wurtzite GaN, palladium-for-gallium substitution (Pd_{Ga}), spin-polarized, total moment 2 μB at charge state +1 and 3 μB at charge state 0 / DD-r²SCAN / (+/0) charge transition level above the VBM: 0.69 eV / (+/0) charge transition level below the CBM: 3.01 eV